Computed values

rhombohedral MnCo3Sb12 (space group R-3)
functional: DFT-r2SCAN
Co–Sb nearest-neighbor distance: 2.52 angstrom
Mn–Sb nearest-neighbor distance: 2.64 angstrom

cubic AgRh2Te4 (space group Fd-3m)
functional: r2SCAN+rVV10
Rh–Te nearest-neighbor distance: 2.65 angstrom
Ag–Te nearest-neighbor distance: 2.72 angstrom

rhombohedral Li6NpO6 (space group R-3m)
functional: r2SCAN+U
Li–O nearest-neighbor distance: 1.94 angstrom
Np–O nearest-neighbor distance: 2.08 angstrom

orthorhombic Ba2CuAg (space group Pmc21)
functional: DFT-r2SCAN
Cu–Ag nearest-neighbor distance: 2.75 angstrom
Ba–Cu nearest-neighbor distance: 3.35 angstrom
Ba–Ag nearest-neighbor distance: 3.36 angstrom

Ba2RhPdGa6 (space group R-3m)
functional: DFT-r2SCAN
Rh–Ga nearest-neighbor distance: 2.44 angstrom
Pd–Ga nearest-neighbor distance: 2.57 angstrom
Ba–Ga nearest-neighbor distance: 3.52 angstrom

rhombohedral Y3ScRh8 (space group R3m)
functional: DFT-r2SCAN
smallest rhodium–rhodium separation d_min: 2.61 angstrom
Y–Rh nearest-neighbor distance: 3.03 angstrom
Sc–Rh nearest-neighbor distance: 3.04 angstrom

Ba6IrIn2 (space group P21/c)
functional: DFT-r2SCAN
Ba–Ir nearest-neighbor distance: 3.00 angstrom
Ba–In nearest-neighbor distance: 3.59 angstrom

rhombohedral LiAgSr2Br6 (space group R3)
functional: r2SCAN+rVV10
Li–Br nearest-neighbor distance: 2.69 angstrom
Ag–Br nearest-neighbor distance: 2.82 angstrom
Sr–Br nearest-neighbor distance: 3.01 angstrom

monoclinic Mg7Si8O22(O2) (space group C2/m)
functional: DFT-r2SCAN
smallest oxygen–oxygen separation d_min: 1.57 angstrom
Si–O nearest-neighbor distance: 1.59 angstrom
Mg–O nearest-neighbor distance: 1.97 angstrom

monoclinic K3La2PmTe6 (space group C2/m)
functional: r2SCAN+rVV10
Pm–Te nearest-neighbor distance: 3.18 angstrom
La–Te nearest-neighbor distance: 3.23 angstrom
K–Te nearest-neighbor distance: 3.50 angstrom

monoclinic K2Co(SeO4)2·6H2O (space group P21/c)
functional: r2SCAN+U
H–O nearest-neighbor distance: 0.98 angstrom
Se–O nearest-neighbor distance: 1.64 angstrom
Co–O nearest-neighbor distance: 2.03 angstrom
K–O nearest-neighbor distance: 2.74 angstrom

Mn2Ru (space group P63/mmc)
functional: DFT-r2SCAN
smallest manganese–manganese separation d_min: 2.29 angstrom
Mn–Ru nearest-neighbor distance: 2.77 angstrom

hexagonal YCo3B2 (space group P6/mmm)
functional: DFT-r2SCAN
Co–B nearest-neighbor distance: 2.07 angstrom
Y–B nearest-neighbor distance: 2.91 angstrom

CsCl4F (space group C2/m)
functional: r2SCAN+rVV10
smallest chlorine–chlorine separation d_min: 2.07 angstrom
Cl–F nearest-neighbor distance: 2.22 angstrom
Cs–F nearest-neighbor distance: 2.89 angstrom

monoclinic CsScGeS4 (space group P21/m)
functional: r2SCAN+rVV10
Ge–S nearest-neighbor distance: 2.17 angstrom
Sc–S nearest-neighbor distance: 2.55 angstrom
Cs–S nearest-neighbor distance: 3.28 angstrom

tetragonal ZrRhAg2 (space group I4/mmm)
functional: DFT-r2SCAN
smallest silver–silver separation d_min: 2.72 angstrom
Zr–Rh nearest-neighbor distance: 2.72 angstrom

monoclinic K2SrPaTe4 (space group P2/m)
functional: r2SCAN+rVV10
Pa–Te nearest-neighbor distance: 3.07 angstrom
Sr–Te nearest-neighbor distance: 3.29 angstrom
K–Te nearest-neighbor distance: 3.43 angstrom

Ru4Al3B2 (space group P4/mmm)
functional: DFT-r2SCAN
Ru–B nearest-neighbor distance: 2.14 angstrom
Al–B nearest-neighbor distance: 2.33 angstrom
Ru–Al nearest-neighbor distance: 2.54 angstrom

orthorhombic Rh2Si (space group Pnma)
functional: DFT-r2SCAN
Rh–Si nearest-neighbor distance: 2.39 angstrom

tetragonal CoFeAlO4 (space group P4122)
functional: r2SCAN+U
Al–O nearest-neighbor distance: 1.91 angstrom
Co–O nearest-neighbor distance: 1.97 angstrom
Fe–O nearest-neighbor distance: 2.02 angstrom

monoclinic NbO(PO4) (space group P21/c)
functional: DFT-r2SCAN
P–O nearest-neighbor distance: 1.52 angstrom
Nb–O nearest-neighbor distance: 1.88 angstrom

orthorhombic Ca8Mg2Al (space group Imm2)
functional: DFT-r2SCAN
Ca–Al nearest-neighbor distance: 3.21 angstrom
Ca–Mg nearest-neighbor distance: 3.31 angstrom

tetragonal Hf2Ru3Sn (space group P4/mmm)
functional: DFT-r2SCAN
Hf–Ru nearest-neighbor distance: 2.78 angstrom
Ru–Sn nearest-neighbor distance: 2.78 angstrom

orthorhombic K2LiLuSb2 (space group Ibam)
functional: r2SCAN+rVV10
Lu–Sb nearest-neighbor distance: 2.94 angstrom
Li–Sb nearest-neighbor distance: 2.98 angstrom
K–Sb nearest-neighbor distance: 3.56 angstrom